Simulation summary

rSCAN run on aluminum nitride (Fm3̄m), uniaxial [110] strain of -1% finished: harmonic average of the effective mass of holes over crystal directions = 0.586 m0, strain energy E_s = 1.574 meV per atom, longitudinal stress in uniaxial tension (+) or compression (−) = -6.055 GPa
r²SCAN run on PbHg2S2Se (Cmc21) finished: harmonic average of the effective mass of holes over crystal directions = 1.359 m0
EV93 run on Al₂GaP₃ (Cc), uniaxial [100] strain of -2% finished: harmonic average of the effective mass of holes over crystal directions = 0.362 m0
r²SCAN+rVV10+SOC run on carbon diselenide (P4₂/mnm) (remark: doubtful) finished: harmonic average of the effective mass of holes over crystal directions = 1.014 m0